We ran PBE0 on Cs2BiOF5 (I4mm) and found that its calculated Eg^dir is 4.676 eV.

When Zn2Cd2Se3Te (Pm) is calculated with hybrid DFT (HSE06), the calculated Eg^dir is 1.123 eV.